lanthanum monosilicate (C2/c, No. 15), Zr_La, site 8f at 0.15 0.12 0.83, in the growth that favours it most / r2SCAN with HSE06 band edges / charge-state +1 formation energy (EF at the VB maximum): -3.63 eV / charge-state 0 formation energy (EF at the VB maximum): 1.71 eV / charge-state -1 formation energy (EF at the VB maximum): 7.74 eV
DySe (Fm-3m), (110) surface, ending in half a plane of DySe over DySe / r²SCAN / outward relaxation of surface Dy atoms relative to the slab center: -0.38 Å / outward relaxation of surface Se atoms relative to the slab center: 0.15 Å